Fe$_{2}$CoNi (space group #123)
functional: revPBE
total magnetic moment per atom: 1.95 μ_B/atom

ordered Hf$_{0.5}$Zr$_{0.5}$C (space group #227)
functional: revPBE
remark: doubtful: it includes the strain energy of another functional's geometry
energy per atom referenced to the R$\bar{3}$m atomic arrangement: -0.073 meV atom⁻¹